Simulation summary

Cd2SnGeAs4 (Fmm2) by DFT-r2SCAN => cell volume per atom 26.8 Å³/atom